crystal	system	method	remark	electronic reaction energy [eV]	reaction free energy with each gas at 1 bar (200 °C) [eV]	reaction free energy with each gas at 1 bar (300 °C) [eV]	reaction free energy with each gas at 1 bar (400 °C) [eV]
reaction Ru(acac)3(g) + 3/4 AlH3(N(CH3)3)(g) → Ru(s) + 3/4 AlH3(g) + Hacac(g) + 19/4 C2H4(g) + 2 CO2(g) + 3/4 HCN(g)	Hacac: acetylacetone (enol), acac: acetylacetonate	optB88-vdW//rev-vdW-DF2	this method missed its lab check, putting depositions too far uphill	4.99	-1.31	-2.49	-3.65